Ni₂PdPt₂Fe₅ [P4mm], substitutional molybdenum impurity at the iron site (Mo_Fe) (next to 4 Fe and 8 Ni), with 10% molybdenum by r²SCAN → lattice constant a 2.663 Å, lattice constant c 18.32 Å, mean distance from the doped site to its 12 nearest neighbours 2.599 Å, change in volume per atom 1.125 %
Al₃In₂Sb₅ [Cm], substitutional tin impurity at the indium site (Sn_In), on 1 of 6 sublattice sites by r²SCAN → lattice constant a 7.745 Å, lattice constant b 22.52 Å, lattice constant c 4.468 Å, mean distance from the doped site to its 4 nearest neighbours 2.889 Å, change in volume per atom 0.947 %
Al₅InP₆ [C222] by r²SCAN → lattice constant a 5.540 Å, lattice constant b 16.61 Å, lattice constant c 5.541 Å
Pt₃Sr [C2/m], substitutional silver impurity at the platinum site (Ag_Pt) (site 2 of 3), on 1 of 27 sublattice sites by r²SCAN → lattice constant a 9.497 Å, lattice constant b 5.484 Å, lattice constant c 9.457 Å, mean distance from the doped site to its 6 nearest neighbours 2.773 Å, change in volume per atom 0.357 %
Ag4InBi [F-43m], Mg substituting for In, 1 in 4 by r²SCAN → lattice constant a 7.938 Å, mean distance from the doped site to its 16 nearest neighbours 3.298 Å, change in volume per atom -0.673 %
Ge₆Si₅C [Pm], substitutional arsenic impurity at the silicon site (As_Si) (site 2 of 5), on 1 of 10 sublattice sites by r²SCAN → lattice constant a 6.621 Å, lattice constant b 3.849 Å, lattice constant c 9.321 Å, mean distance from the doped site to its 4 nearest neighbours 2.450 Å, change in volume per atom 0.721 %
B20 CoSi [P213], W substituting for Co, 1 in 16 by r²SCAN → lattice constant a 4.430 Å, mean distance from the doped site to its 13 nearest neighbours 2.601 Å, change in volume per atom 3.227 %
PtHfSc [Pnma] by r²SCAN → lattice constant a 6.645 Å, lattice constant b 4.606 Å, lattice constant c 8.020 Å
IrCr₃Hf₂ [P6₃/mmc], substitutional titanium impurity at the hafnium site (Ti_Hf), with 8.33% titanium by r²SCAN → lattice constant a 4.921 Å, lattice constant c 8.524 Å, mean distance from the doped site to its 16 nearest neighbours 2.949 Å, change in volume per atom -0.696 %
MoAl5 [R-3c], Zn substituting for Mo, 1 in 8 by r²SCAN → lattice constant a 4.895 Å, lattice constant c 26.44 Å, mean distance from the doped site to its 12 nearest neighbours 2.818 Å, change in volume per atom 0.567 %
AlP₃ [R3̄m] by r²SCAN → lattice constant a 7.140 Å, lattice constant c 9.316 Å, density 2.905 g/cm³, mean distance to the nearest neighbour 2.274 Å, shortest distance between two atoms 2.202 Å
InMgCa [P4/nmm] by r²SCAN → lattice constant a 4.520 Å, lattice constant c 8.202 Å
In2Ga3As4Sb [F222] by r²SCAN → lattice constant a 5.918 Å, lattice constant b 5.919 Å, lattice constant c 29.86 Å
AgAu₅Sb [P4/mmm], substitutional arsenic impurity at the antimony site (As_Sb), on 1 of 4 sublattice sites by r²SCAN → lattice constant a 4.050 Å, lattice constant c 8.294 Å, mean distance from the doped site to its 8 nearest neighbours 2.811 Å, change in volume per atom -1.139 %
AlCoMn₂ [F4̄3m], substitutional magnesium impurity at the manganese site (Mg_Mn) (next to 4 Co and 4 Mn), on 1 of 16 sublattice sites by r²SCAN (remark: doubtful: the run may have ended in a false, metastable or unconverged electronic or spin state) → lattice constant a 5.913 Å, mean distance from the doped site to its 8 nearest neighbours 2.576 Å, change in volume per atom 0.227 %
Po (polonium) [R3̄m] by GGA-PBEsol → lattice constant a 4.763 Å, lattice constant c 5.445 Å, density 9.734 g/cm³, mean distance to the nearest neighbour 3.295 Å, shortest distance between two atoms 3.295 Å [observed: a = 5.093, c = 4.927 Å (β (A10)), density 9.4 g/cm³ (β, hexagonal, 293 K)]
Al₃CrZn₂O₈ [R3̄m], substitutional lead impurity at the chromium site (Pb_Cr), on 1 of 4 sublattice sites by HSE06 → lattice constant a 5.752 Å, lattice constant c 14.50 Å, mean distance from the doped site to its 6 nearest neighbours 2.240 Å, change in volume per atom 2.627 %
AlB2 [P6/mmm], Au substituting for Al, 4.17% Au by r²SCAN → lattice constant a 3.003 Å, lattice constant c 3.287 Å, mean distance from the doped site to its 12 nearest neighbours 2.472 Å, change in volume per atom 1.252 %
Ru6IrAg [P4/mmm], Pt substituting for Ag, 1 in 4 by r²SCAN → lattice constant a 3.813 Å, lattice constant c 7.671 Å, mean distance from the doped site to its 12 nearest neighbours 2.704 Å, change in volume per atom -0.336 %
trigonal silver fulminate (AgNCO) [R3̄] by GGA-PBEsol → lattice constant a 15.64 Å, lattice constant c 5.677 Å [observed: a = 15.427, c = 5.726 Å (trigonal, single crystal, X-ray diffraction)]
IrSrGe₃ [I4mm] by r²SCAN → lattice constant a 4.477 Å, lattice constant c 10.10 Å
Al₄AuSc₅ [P4/mmm] by r²SCAN → lattice constant a 3.381 Å, lattice constant c 16.86 Å
Cu₃Pt [Pm3̄m], substitutional molybdenum impurity at the copper site (Mo_Cu), on 1 of 24 sublattice sites by r²SCAN → lattice constant a 3.697 Å, mean distance from the doped site to its 12 nearest neighbours 2.634 Å, change in volume per atom 1.146 %
Mn3Al4 [I4/mmm] by r²SCAN (remark: doubtful: the cells may be in different spin or electronic states, so their differences needn't come from the stated change) → lattice constant a 3.154 Å, lattice constant c 20.34 Å